First-principles data

Within HSE06+D3, a two-dimensional (2D) nanosheet of rhombohedral HfSHBr (space group R3m) (number of layers: 2) is found to have a computed energy gap of 1.72 eV.

The (311) surface of fluorite-type PtAl2 (space group Fm-3m) (7.1 Å film) was studied in hybrid DFT (HSE06), where its computed energy gap equals 0.00 eV. In experiments on bulk PtAl2 (Fm-3m), the band gap is 0 eV (a metal, no gap).

Within hybrid DFT (HSE06), tetragonal Sr$_{2}$SbBr(101) surface (space group I4$_{1}$/amd) (5.8 Å thick layer) is found to have a computed energy gap of 1.78 eV.

trigonal BaMnP$_{2}$S$_{8}$(11$\bar{2}$0) surface (space group P$\bar{3}$) (8.7 Å thick layer) was studied in PBEsol+DMFT, where its computed energy gap equals 0.00 eV.

A two-dimensional (2D) nanosheet of monoclinic TiSn$_{3}$S$_{7}$Se (space group Pm) (1L) was studied in r2SCAN+D3(BJ), where its computed energy gap equals 0.53 eV.

cubic Y$_{2}$CoZn(110) surface (space group Fm$\bar{3}$m) (9.6 Å thick layer) was studied in DFT (r2SCAN), where its computed energy gap equals 0.00 eV.

tetragonal NbRh$_{2}$Zn (space group I4/mmm) was studied in HISS, where its computed energy gap equals 0.00 eV.

Within HISS, hexagonal Ca$_{3}$ZnAl$_{3}$Ge$_{2}$(10$\bar{1}$0) surface (space group P$\bar{6}$2m) (18.1 Å thick layer) is found to have a computed energy gap of 0.00 eV.

orthorhombic Rh$_{6}$Zn$_{5}$B(010) surface (space group Immm) (8.9 Å thick layer) was studied in r2SCAN+SOC, where its computed energy gap equals 0.00 eV.

monoclinic RbAgS$_{3}$ (space group C2/c) was studied in r2SCAN50, where its computed energy gap equals 4.83 eV.

orthorhombic Cr$_{3}$Pt$_{2}$Au$_{3}$ (space group Cmmm) was studied in DFT-PBEsol (remark: not the ground state; doubtful: it relaxed to a cell whose proportions differ from the given one's by over 8%), where its computed energy gap equals 0.00 eV.

Within hybrid DFT (HSE06), monoclinic LaSeO$_{3}$F(010) surface (space group P2$_{1}$/m) (7.4 Å thick layer) (remark: doubtful: the cells may differ in a second way, such as a distortion that only some of them made, so their differences needn't come from the stated change) is found to have a computed energy gap of 5.86 eV.

Within rVV10, a two-dimensional (2D) nanosheet of monoclinic Mo$_{3}$Re$_{2}$S$_{10}$ (space group Cm) (number of layers: 2) is found to have a computed energy gap of 0.00 eV.

orthorhombic Zr$_{2}$Ti$_{2}$Si$_{3}$GeTe$_{4}$ (space group Fmm2) was studied in DFT-PBEsol, where its computed energy gap equals 0.00 eV.

hexagonal ScTiIr (space group P$\bar{6}$2m) was studied in DFT (LDA), where its computed energy gap equals 0.00 eV.

The (100) surface of Y2MnAsO8 (space group I-4m2) (10.6 Å film) was studied in optPBE-vdW, where its computed energy gap equals 0.74 eV.

Within hybrid DFT (HSE06), orthorhombic Pd$_{5}$Pt$_{7}$Al$_{4}$ (space group Amm2) is found to have a computed energy gap of 0.00 eV.

Within mTASK, a two-dimensional (2D) nanosheet of γ-PdCl$_{2}$ (number of layers: 2) is found to have a computed energy gap of 1.31 eV.

Within hybrid DFT (HSE06), BeCu2GeS4 (space group C2) is found to have a computed energy gap of 2.24 eV.

orthorhombic YbAu$_{3}$(100) surface (space group Pmmn) (9.9 Å thick layer) was studied in hybrid DFT (HSE06), where its computed energy gap equals 0.00 eV.

tetragonal SrCuMnGe$_{2}$(100) surface (space group I$\bar{4}$m2) (6.3 Å thick layer) was studied in HISS, where its computed energy gap equals 0.00 eV.

Within hybrid DFT (HSE06), monoclinic Pt$_{2}$Pd$_{5}$(001) surface (space group C2/m) (6.1 Å thick layer) is found to have a computed energy gap of 0.00 eV.

Sr2BaCa3N2Sb2 (space group Fmmm) was studied in hybrid DFT (HSE06), where its computed energy gap equals 0.74 eV.

Within hybrid DFT (HSE06), orthorhombic HfAuN(100) surface (space group Pmmn) (9.2 Å thick layer) is found to have a computed energy gap of 0.00 eV.

Within mBEEF, hexagonal YCuAl (space group P$\bar{6}$2m) is found to have a computed energy gap of 0.00 eV.

orthorhombic Ba$_{3}$Rh (space group Cmcm) was studied in hybrid DFT (HSE06), where its computed energy gap equals 0.00 eV.

rhombohedral InGa$_{2}$Al$_{3}$Sb$_{6}$ (space group R3) was studied in DFT (r2SCAN), where its computed energy gap equals 0.64 eV.

tetragonal CaMgIn (space group P4/nmm) was studied in r2SCAN+SOC, where its computed energy gap equals 0.00 eV.

tetragonal Ti$_{2}$Pt$_{2}$In(100) surface (space group P4/mbm) (7.4 Å thick layer) was studied in r2SCAN+SOC, where its computed energy gap equals 0.00 eV.

Within optB88-vdW, orthorhombic AuF$_{2}$ (space group Cmce) (remark: doubtful: the cell isn't fully relaxed) is found to have a computed energy gap of 0.00 eV.

Within HSEsol, Bi2WO6 (space group Aea2) is found to have a computed energy gap of 3.01 eV.

tetragonal VMo$_{2}$B$_{2}$(101) surface (space group P4/mbm) (9.6 Å thick layer) was studied in hybrid DFT (HSE06), where its computed energy gap equals 0.00 eV.